DFT results

Calculations on the InGaO₃(0001) surface in R-3, No. 148 (18.8 Å thin film) with SevenNet-l3i5 (machine-learned potential) yield a surface energy γ of 0.98 J/m².
With GGA-PBE, we obtain for NiPtO₄ in P2/m, No. 10 (remark: doubtful: it includes the strain energy of another functional's geometry) an E_form of -0.55 eV atom⁻¹.
Calculations on the orthorhombic PbCl₂(010) surface (4.5 Å thin film) with GGA-PBEsol yield a conduction band minimum below the vacuum level of 4.02 eV.
With GGA-PBE, we obtain for a (110) film of YScN₂ (~10 Å thick ({100} of the parent cubic lattice), outermost Y replaced by Ga) a VBM depth below vacuum of 4.74 eV.
With LDA, we obtain for the α-Ga₂O₃(0001) surface in R-3c, No. 167 (6.7 Å thin film) a VBM depth below vacuum of 7.42 eV.
With GGA-PBE, we obtain for Hg substituting for Au (next to 12 Cu) in PdAu2Cu5 in P4/mmm (25% Hg) a density of states within about 0.4 eV of the Fermi energy of 0.287 states/eV per atom.
With PBE+D3(BJ), we obtain for a neutral tellurium self-interstitial in WTaSe₃Te in P3m1, No. 156 (supercell size: 24 atoms, reference: pure elements) a ΔEf of 2.91 eV.
Calculations on Mo substituting for Nb in Ta2NbC2Si in I4mm (1 in 5) with PET-MAD-S 1.6 (machine-learned potential) yield a substitutional energy of 0.95 eV.